DFT results

Compound & Symmetry & Case & Functional & Remark & Result \\
\hline
Hg$_{4}$ZnSe$_{2}$Te$_{3}$ & R3m & -1% isotropic strain within the (11$\bar{2}$0) plane & LC-ωPBE+SOC & - & energy relative to the unstrained structure 1.851 meV per atom; mean biaxial stress (tension positive) -1.003 GPa \\
SiGe & P-3m1 & +1.5% biaxial strain in the (0001) plane & WC & - & energy relative to the unstrained structure 5.570 meV per atom; mean biaxial stress (tension positive) 2.779 GPa \\
W & Im-3m & -0.5% uniaxial strain along [111] & GFN1-xTB (tight binding) & - & energy relative to the unstrained structure 0.540 meV per atom; uniaxial stress σ (positive in tension) -2.161 GPa \\
wurtzite ZnTe & P63mc & -0.75% biaxial strain in the (10-10) plane & PET-MAD-S 1.6 (machine-learned potential) & - & energy relative to the unstrained structure 0.880 meV per atom; mean biaxial stress (tension positive) -0.679 GPa \\
AlB$_{4}$N$_{5}$ & I$\bar{4}$ & +4.5% equibiaxial strain in (001), other strain components zero & PBEsol & - & energy relative to the unstrained structure 60.19 meV per atom; mean biaxial stress (tension positive) 29.72 GPa \\
stannite copper cadmium germanium selenide & I$\bar{4}$2m & -3.6% equibiaxial strain in (001), other strain components zero & LDA & - & energy relative to the unstrained structure 31.87 meV per atom; mean biaxial stress (tension positive) -6.863 GPa \\
In2AlGaP3As & Cm & -0.5% biaxial strain in the (010) plane & PBEsol & - & energy relative to the unstrained structure 0.526 meV per atom; mean biaxial stress (tension positive) -0.725 GPa \\
AlB$_{2}$P$_{2}$As & I$\bar{4}$m2 & +3% equibiaxial strain in (100), other strain components zero & r2SCAN+D4 & - & energy relative to the unstrained structure 26.48 meV per atom; mean biaxial stress (tension positive) 8.943 GPa \\
h-boron nitride & P6$_{3}$/mmc & +3.6% [1$\bar{1}$00] uniaxial strain, lateral dimensions fixed & GFN1-xTB (tight binding) & - & energy relative to the unstrained structure 29.39 meV per atom; uniaxial stress σ (positive in tension) 27.15 GPa \\
ordered In$_{0.25}$Ga$_{0.25}$Al$_{0.5}$P & Cm, #8 & -3% biaxial strain in the (001) plane & MS1 & - & energy relative to the unstrained structure 20.09 meV per atom; mean biaxial stress (tension positive) -5.100 GPa \\
Ta$_{2}$O$_{5}$ (tantalum pentoxide) & Cmmm & +2.4% isotropic strain within the (100) plane & PBEsol & - & energy relative to the unstrained structure 23.33 meV per atom; mean biaxial stress (tension positive) 10.88 GPa \\
Cd$_{3}$ZnSTe$_{3}$ & R3m & +1.5% isotropic strain within the (11$\bar{2}$0) plane & PET-OMat-S+D3(BJ) (machine-learned potential) & - & energy relative to the unstrained structure 3.227 meV per atom; mean biaxial stress (tension positive) 1.113 GPa \\
SrPdAuSi$_{2}$ & I$\bar{4}$m2 & -2.4% [110] uniaxial strain & HSE06 & doubtful: the k-mesh, or the interpolation on it, may be too coarse & energy relative to the unstrained structure 2.490 meV per atom; uniaxial stress σ (positive in tension) -1.797 GPa \\
MnRh$_{2}$Al$_{3}$ & P4/mmm & +1% isotropic strain within the (110) plane & MACE-MPA-0 (machine-learned potential) & - & energy relative to the unstrained structure 2.262 meV per atom; mean biaxial stress (tension positive) 2.665 GPa \\
SnSiO$_{4}$ & Cmmm & -1.5% isotropic strain within the (001) plane & r2SCAN & - & energy relative to the unstrained structure 7.097 meV per atom; mean biaxial stress (tension positive) -7.384 GPa \\
HfPtS$_{4}$ & P$\bar{3}$m1 & -1% isotropic strain within the (0001) plane & r2SCAN+D3(BJ) & - & energy relative to the unstrained structure 2.684 meV per atom; mean biaxial stress (tension positive) -2.115 GPa \\